{"formula": "heavily doped SiGe (F-43m) with 3.12% substitution of Si by Zn ([Zn] = 7.3×10²⁰ cm⁻³)", "case": "neutral dopants arranged periodically in an ordered alloy, fixed undoped r2SCAN cell, without spin-orbit interaction", "xc": "r2SCAN", "remark": "not checked against measurements", "L-valley energy relative to the conduction band minimum in the undoped host [eV]": 0.421, "L-valley energy shift with respect to the CB edge due to doping [eV]": 0.013}